{"compound": "gaseous InF(NH2)2⁻", "system": "doublet, anion of: diamidofluoroindium", "method": "ωB97X-D3(BJ)", "zero-point energy [eV]": 1.356, "lowest harmonic wavenumber ν̃_min [1/cm]": 71, "highest harmonic frequency ω_max [1/cm]": 3586}
{"compound": "a-InGaZnO4", "system": "Zn atom (bonded to 5 O; 3.78 Å from the defect) at interstitial H (charge -1; as H on metal; nearest metals In at 1.8 Å, In at 2.0 Å, Ga at 3.0 Å, Ga at 3.0 Å and In at 3.1 Å)", "method": "r²SCAN", "remark": "such values missed their lab check; a learned potential made the glass; usually not the lowest form at this charge; includes a lasting rearrangement of the glass", "⁶⁷Zn NQCC (C_Q) [MHz]": -20.3, "quadrupolar asymmetry": 0.70}
{"compound": "clean Cu(111)", "system": "reaction AlMe3 → C3H8Al* + H* (by C-H scission; AlMe3 = trimethylaluminium) at a full inhibitor layer of acetic acid (bound by AcOH → C2H3O2* + ½ H2; 6.7 per nm²), less one molecule per cell,, 1.48 nm² surface unit cell", "method": "rev-vdW-DF2//r2SCAN+rVV10", "remark": "not checked against measurements; the inhibitors move aside, over an unknown barrier", "ΔE‡ relative to the separated reactants [eV]": 0.75, "activation energy from the adsorbed state [eV]": 1.57, "change in transition-state energy due to the inhibitor (inhibited − uninhibited, most favorable site on each) [eV]": 0.42, "energy of the adsorbed products relative to the separated reactants [eV]": -0.18}
{"compound": "isolated neutral Mg–Br atom pair", "system": "most stable electronic state found, E = 0 for the dissociated atoms", "method": "scalar-relativistic CCSD(T)", "remark": "not checked against measurements; the basis may hold a barely bound electron too tightly", "two-body interaction energy at 0.6 Å separation [eV]": 507.8}
{"compound": "one Pt atom filling a single Si vacancy in the top atomic layer of the Si-terminated (021) facet of ZrSi2", "system": "axes c < a < b", "method": "rev-vdW-DF2", "perpendicular height of platinum measured from the outermost atoms of the clean surface [angstrom]": 0.06, "deviation of the platinum atom from the regular lattice position [angstrom]": 0.16, "distance between Pt and the closest Si atom [angstrom]": 2.40, "distance between Pt and the closest Zr atom [angstrom]": 2.82, "net charge on platinum (Bader partitioning) [e]": -1.18, "greatest distance moved by a host atom [angstrom]": 0.06}
{"compound": "amorphous SiO2 with 4.1 OH per nm²", "system": "reaction O-H* + Hf(NEtMe)4 → O-Hf(NEtMe)3* + HNEtMe (Hf(NEtMe)4 = tetrakis(ethylmethylamido)hafnium) at a full inhibitor layer of acetic acid (bound by AcOH + OH* → C2H3O2* + H2O; 3.4 per nm²), less one molecule per cell,, 1.45 nm² cell, gas at 10 Pa", "method": "transition-state theory on HSE06-D3(BJ)//r2SCAN+rVV10", "remark": "not checked against measurements; from a constrained structure, not a true saddle; one patch of a glass that a learned potential made; the separated products may be too high; the slab has a lower form; with estimated vibrations", "log10 of the net rate per site in s⁻¹ at 150 °C, for this reaction in the absence of competing ones": 0.0, "log10 of the net rate per site in s⁻¹ at 250 °C, for this reaction in the absence of competing ones": -1.5, "log10 of the net rate per site in s⁻¹ at 350 °C, for this reaction in the absence of competing ones": -2.5}
{"compound": "clean W(110)", "system": "reaction HBpin → B(pin)* + H* (HBpin = pinacolborane), cell footprint 1.13 nm², gas pressure set to 10 Pa", "method": "transition-state theory on optB88-vdW//r2SCAN+rVV10", "remark": "r2SCAN+rVV10 missed its lab check on sticking probabilities", "Arrhenius activation energy referenced to the adsorbed state at 250 °C [eV]": 0.06, "log10 of the first-order rate constant for reaction of the adsorbed species, in s⁻¹, at 250 °C": 12.8, "log10(k_rev/s⁻¹) at 250 °C": 10.3, "log10 of the reaction probability at 250 °C": 0.0}
{"compound": "fluorinated monoclinic HfO2(-111), with 18.3 F per nm²", "system": "top Hf atom (originally bonded to already come out onto the surface, 6.3 Å from its site, and has 6 F) carrying 3 acac (the surface has 3 F fewer), in a rebuilt form of the surface, 1.31 nm² cell", "method": "r2SCAN+rVV10", "remark": "crowded by its periodic images; the surface has many rebuilt forms, and lower ones may exist; the surface is metastable, as it has a lower form", "Bader charge on Hf [e]": 2.83, "total ligand charge by Bader partitioning [e]": -1.81, "outward relaxation of the Hf atom [angstrom]": -0.03, "shortest bond length between the Hf atom and the surface [angstrom]": 2.10, "number of remaining Hf–surface bonds": 2}
{"compound": "CdSe", "space_group": "P63mc", "system": "slip by 1/3[2-1-10] on (0001), in the shuffle set", "method": "r²SCAN", "remark": "not checked against measurements", "unstable stacking energy, atoms relaxed only perpendicular to the fault plane [mJ/m²]": 500, "position of the unstable stacking fault as a fraction of the slip vector (normal relaxation only)": 0.5, "ideal shear strength (atoms relaxed only normal to the slip plane) [GPa]": 3.92}
{"compound": "Si(100)-(2×1), with one F on each dimer atom", "system": "reacted Cl2 (split into 2 × Cl (on Si)), coverage 0.85 per nm²", "method": "r2SCAN on r2SCAN+rVV10 geometries", "remark": "other products may be lower", "adsorbate-induced vacuum level shift relative to the adsorbate-free surface [eV]": -0.22}
{"compound": "gas-phase reaction CH3CH(CH3)CHC(CH3)CH3 → Hdmpd + H2", "system": "Hdmpd: 2,4-dimethyl-1,3-pentadiene", "method": "PBE0-D3(BJ)", "remark": "not checked against measurements", "ΔH_298K of reaction [kJ/mol]": 126.4, "ΔrS at 298 K, 1 bar [J/(mol K)]": 123}
{"compound": "gas-phase dissociative electron attachment e⁻ + ZrCp2Cl2 → ZrCpCl2 + Cp⁻", "method": "r2SCAN-D4//ωB97X-D3(BJ)", "remark": "not checked against measurements", "minimum energy thermochemically required for the reaction at 0 K [eV]": 1.85}
{"compound": "Ta2 cluster adsorbed on clean TiC(100)", "system": "lowest-energy geometry found, no chemical reaction with the support", "method": "r2SCAN+rVV10", "remark": "this method missed its lab check", "per-atom dissociation energy of the supported cluster into isolated adatoms [eV]": 0.29, "adatom detachment energy (one atom, final state an isolated adatom) [eV]": 0.57, "E_f/atom, referenced to the bulk metal [eV]": 2.32, "Eb/n relative to isolated gas-phase atoms (positive = bound) [eV]": 5.98}
{"compound": "CH3N adsorbed on Ni-terminated δ-Ni2Si(100) (axes b < a < c)", "method": "rev-vdW-DF2", "remark": "this method missed its lab check", "formation energy relative to CH4(g), NH3(g) and H2(g) [eV]": 0.83}
{"compound": "wet-etch step in which aqueous HF2⁻ and NH4⁺ together break the Si-O bond of the SiO2 model Si(OH)2F-OSi(OH)3", "system": "microsolvated by 3 additional H2O, c(preassociated etchant) = 1 mol/L, competing associative path, not the lowest path found", "method": "r2SCAN-D4/SMD//B3LYP-D4", "remark": "this method missed its lab check", "Δ‡G at 25 °C (greatest increase from the reactants or any preceding local minimum) [kJ/mol]": 41.1}
{"compound": "gaseous MoF5(NH2)⁻", "system": "doublet, anion of: amidopentafluoromolybdenum", "method": "ωB97X-D3(BJ)", "maximum Hirshfeld spin population on a single F atom": 0.06, "Hirshfeld Nα − Nβ for the amido ligand": 0.01}